| Crystal | Space group | Case | Functional | Remark | Result |
|---|---|---|---|---|---|
| Hf-Zr-Rh compound Hf$_{3}$ZrRh$_{2}$ | P4/mmm | - | DFT-HSE06 | - | DOS near E$_{F}$ (about ±0.2 eV) 0.605 states/eV per atom |
| SrLaAgCu | F-43m | on the lattice of CaLaAgCu | DFT-PBEsol | - | DOS near E$_{F}$ (about ±0.2 eV) 0.704 states/eV per atom; average Fermi velocity 4.300 10⁵ m/s; direction-averaged Drude plasma frequency 4.392 eV; ρ$_{0λ}$ averaged over transport directions 13.36 10⁻¹⁶ Ω m² |
| hexagonal tungsten carbide | P-6m2 | +4.5% shear, axes [0001] and [11-20] | DFT-HSE06 | - | DOS near E$_{F}$ (about ±0.2 eV) 0.094 states/eV per atom; elastic strain energy 22.21 meV atom⁻¹; shear stress σ$_{s}$ 15.32 GPa |
| tetragonal yttrium disilicide | - | +1.5% (001) biaxial strain | DFT-r2SCAN | - | DOS near E$_{F}$ (about ±0.2 eV) 0.439 states/eV per atom; elastic strain energy 2.022 meV atom⁻¹; mean biaxial stress (tension positive) 0.707 GPa |
| Ti2Bi | I4/mmm | +1% biaxial strain in the (100) plane | MS0 | - | DOS near E$_{F}$ (about ±0.2 eV) 1.044 states/eV per atom |
| Zr-Ag-Cd compound ZrAgCd$_{2}$ | P4/mmm | - | vdW-DF-cx | - | DOS near E$_{F}$ (about ±0.2 eV) 1.015 states/eV per atom; average Fermi velocity 3.588 10⁵ m/s |
| Ca-La-Ir compound CaLaIr | I4mm | - | HISS+SOC | doubtful | DOS near E$_{F}$ (about ±0.2 eV) 0.568 states/eV per atom; average Fermi velocity 2.071 10⁵ m/s |
| Ir-Pd-Cu compound IrPd$_{3}$Cu$_{4}$ | P4/mmm | - | PBEsol+SOC | - | DOS near E$_{F}$ (about ±0.2 eV) 0.963 states/eV per atom |
| Rb2NaZnF6 | Fm-3m | - | DFT-r2SCAN | doubtful: the average over energy may be far from the value at the Fermi level itself, and can even change the other way | DOS near E$_{F}$ (about ±0.2 eV) 0.857 states/eV per atom |
| Al3Pt | Pm-3m | - | DFT-r2SCAN | - | DOS near E$_{F}$ (about ±0.2 eV) 0.424 states/eV per atom; average Fermi velocity 6.828 10⁵ m/s |
| copper iron selenide | P-4m2 | cell parameters taken from MnFeSe$_{2}$ | DFT (LDA) | - | DOS near E$_{F}$ (about ±0.2 eV) 0.836 states/eV per atom; average Fermi velocity 2.341 10⁵ m/s; spin polarization P close to the Fermi level -16.18 %; largest local spin magnetic moment μ$_{spin}$ 2.404 μB |
| Ni$_{6}$SiAs | P4/mmm | - | DFT-HSE06 | doubtful: the average over energy may be far from the value at the Fermi level itself, and can even change the other way | DOS near E$_{F}$ (about ±0.2 eV) 0.299 states/eV per atom |
| Sc-Au-Ga compound ScAu$_{2}$Ga$_{4}$ | R-3m | - | DFT-HSE06 | - | DOS near E$_{F}$ (about ±0.2 eV) 0.232 states/eV per atom |
| LaNi$_{2}$PC | Cmcm | cell parameters taken from LaNi$_{2}$PN | DFT-r2SCAN | - | DOS near E$_{F}$ (about ±0.2 eV) 0.674 states/eV per atom |
| Sn$_{2}$GeSi$_{5}$ | P3m1 | - | DFT-r2SCAN | - | DOS near E$_{F}$ (about ±0.2 eV) 0.058 states/eV per atom |
| Ti-Ir-Cu compound Ti$_{4}$IrCu | P4/mmm | - | PBEsol+SOC | - | DOS near E$_{F}$ (about ±0.2 eV) 0.556 states/eV per atom |
| TiTa3N4 | P-6m2 | on the lattice of TiMo3N4 | DFT-PBEsol | - | DOS near E$_{F}$ (about ±0.2 eV) 0.420 states/eV per atom |
| zirconium gallium silicide (Zr$_{6}$GaSi) | Pm-3 | - | DFT-r2SCAN | - | DOS near E$_{F}$ (about ±0.2 eV) 1.176 states/eV per atom |
| Ni2C | P-62m | on the lattice of Ni2B | N12 | - | DOS near E$_{F}$ (about ±0.2 eV) 0.406 states/eV per atom |
| Zr-Pt-Pd-Zn compound ZrPtPdZn | I-4m2 | - | DFT-r2SCAN | - | DOS near E$_{F}$ (about ±0.2 eV) 0.345 states/eV per atom; average Fermi velocity 2.920 10⁵ m/s; direction-averaged Drude plasma frequency 2.389 eV; in-plane Drude plasma frequency 2.764 eV; ρ$_{0λ}$ averaged over transport directions 37.03 10⁻¹⁶ Ω m²; ab-plane ρ × λ 29.36 10⁻¹⁶ Ω m² |
| Nb4Se3S | P-6m2 | - | DFT-HSE06 | doubtful: the average over energy may be far from the value at the Fermi level itself, and can even change the other way | DOS near E$_{F}$ (about ±0.2 eV) 0.406 states/eV per atom |
| ZnSe | Fm-3m | - | DFT-r2SCAN | - | DOS near E$_{F}$ (about ±0.2 eV) 0.274 states/eV per atom; average Fermi velocity 4.169 10⁵ m/s |
| InGa$_{2}$BAs$_{4}$ | R3m | -2.4% (0001) biaxial strain | DFT-PBEsol | - | DOS near E$_{F}$ (about ±0.2 eV) 0.044 states/eV per atom; elastic strain energy 12.10 meV atom⁻¹; mean biaxial stress (tension positive) -3.863 GPa |
| Hf2Si | I4/mcm | - | r2SCAN+SOC | - | DOS near E$_{F}$ (about ±0.2 eV) 0.343 states/eV per atom |